r²SCAN predicts that t-Hf0.5Zr0.5O2:Gd (P42/nmc) with 6.25% Gd on the cation sublattice and 1.56% charge-compensating V_O on the O sublattice (in-plane lattice fixed to the polar phase's (111) plane at +1% biaxial strain, most stable orientation of this phase, one Hf15Zr15Gd2O63 special quasirandom structure) (remark: not checked against measurements; the tetragonal cell is distorted, and is tetragonal only on average) has a mean optical dielectric constant of 4.80. r²SCAN predicts that Si-doped t-HfO2 (P42/nmc, 6.25% Si on cation sites) (in-plane lattice fixed to the polar phase's (001) plane at +2% biaxial strain, most stable orientation of this phase, one Hf30Si2O64 special quasirandom structure) (remark: not checked against measurements; the tetragonal cell is distorted, and is tetragonal only on average) has a mean optical dielectric constant of 4.50. r2SCAN+rVV10 predicts that t-HfO2:Fe (P42/nmc) with 18.8% Fe on the cation sublattice and 4.69% charge-compensating V_O on the O sublattice (cell and ions relaxed to zero stress, single Hf26Fe6O61 SQS cell) (remark: not checked against measurements; the tetragonal cell is distorted, and is tetragonal only on average) has a mean optical dielectric constant of 5.00. PBEsol gives t-Hf0.5Zr0.5O2:Ba (P42/nmc) with 3.12% Ba on the cation sublattice and 1.56% charge-compensating V_O on the O sublattice (in-plane lattice fixed to the polar phase's (001) plane at +1% biaxial strain, most stable orientation of this phase, one Zr16Hf15BaO63 special quasirandom structure) (remark: not checked against measurements; the tetragonal cell is distorted, and is tetragonal only on average) a mean optical dielectric constant of 5.25. LDA gives t-ZrO2:Gd (P42/nmc) with 6.25% Gd on the cation sublattice and 1.56% charge-compensating V_O on the O sublattice (in-plane lattice fixed to the polar phase's (001) plane at +3% biaxial strain, most stable orientation of this phase, one Zr30Gd2O63 special quasirandom structure) (remark: not checked against measurements; the tetragonal cell is distorted, and is tetragonal only on average) a mean optical dielectric constant of 5.25. PBEsol predicts that tetragonal (P42/nmc) ZrO2 with Nb on 12.5% of the cation sites and N on 6.25% of the anion sites (stress-free, one quasi-random Zr28Nb4O60N4 cell) (remark: not checked against measurements; the tetragonal cell is distorted, and is tetragonal only on average) has a mean optical dielectric constant of 5.97. r2SCAN+rVV10 gives P21/c ZrO2 with 3.12% of the cations replaced by In and 3.12% by Nb (cell and ions relaxed to zero stress, single Zr30InNbO64 SQS cell) (remark: not checked against measurements) a mean optical dielectric constant of 4.93. LDA gives t-ZrO2:Y (P42/nmc) with 6.25% Y on the cation sublattice and 1.56% charge-compensating V_O on the O sublattice (in-plane lattice fixed to the polar phase's (111) plane at +2% biaxial strain, most stable orientation of this phase, one Zr30Y2O63 special quasirandom structure) (remark: not checked against measurements) a mean optical dielectric constant of 5.44. r2SCAN+rVV10 gives Ge-doped t-Hf0.5Zr0.5O2 (P42/nmc, 6.25% Ge on cation sites) (in-plane lattice fixed to the polar phase's (111) plane at +1% biaxial strain, most stable orientation of this phase, one Hf15Zr15Ge2O64 special quasirandom structure) (remark: not checked against measurements; the tetragonal cell is distorted, and is tetragonal only on average) a mean optical dielectric constant of 4.84. PBEsol predicts that tetragonal (P42/nmc) HfO2 (stress-free) (remark: not checked against measurements) has a mean optical dielectric constant of 5.18. r2SCAN+rVV10 gives t-ZrO2:Ca (P42/nmc) with 3.12% Ca on the cation sublattice and 1.56% charge-compensating V_O on the O sublattice (in-plane lattice fixed to the polar phase's (111) plane at -1% biaxial strain, most stable orientation of this phase, one Zr31CaO63 special quasirandom structure) (remark: not checked against measurements) a mean optical dielectric constant of 5.04. r²SCAN predicts that monoclinic (P21/c) HfO2 with Si on 12.5% of the cation sites, the dopants successively filling adjacent cation planes perpendicular to the polar phase's b axis (Hf28Si4O64 supercell, cell shape and volume relaxed to zero stress) (remark: not checked against measurements; the monoclinic phase is strongly distorted) has a mean optical dielectric constant of 4.41. LDA predicts that the P21/c monoclinic phase of Hf0.5Zr0.5O2 with B dopants at 6.25% of cation sites and charge-neutralizing O vacancies at 1.56% of sites (cell and ions relaxed to zero stress, single Hf15Zr15B2O63 SQS cell) (remark: not checked against measurements) has a mean optical dielectric constant of 4.96. r2SCAN+rVV10 predicts that monoclinic (P21/c) HfO2 with La on 3.12% of the cation sites and Ta on 3.12% of the cation sites (stress-free, one quasi-random Hf30LaTaO64 cell) (remark: not checked against measurements) has a mean optical dielectric constant of 4.62. PBEsol gives t-HfO2:Ba (P42/nmc) with 3.12% Ba on the cation sublattice and 1.56% charge-compensating V_O on the O sublattice (in-plane lattice fixed to the polar phase's (111) plane at -3% biaxial strain, most stable orientation of this phase, one Hf31BaO63 special quasirandom structure) (remark: not checked against measurements; the tetragonal cell is distorted, and is tetragonal only on average) a mean optical dielectric constant of 5.11. LDA gives t-Hf0.5Zr0.5O2:Al (P42/nmc) with 6.25% Al on the cation sublattice and 1.56% charge-compensating V_O on the O sublattice (in-plane lattice fixed to the polar phase's (111) plane at 0% biaxial strain, most stable orientation of this phase, one Hf15Zr15Al2O63 special quasirandom structure) (remark: not checked against measurements; the tetragonal cell is distorted, and is tetragonal only on average) a mean optical dielectric constant of 5.23.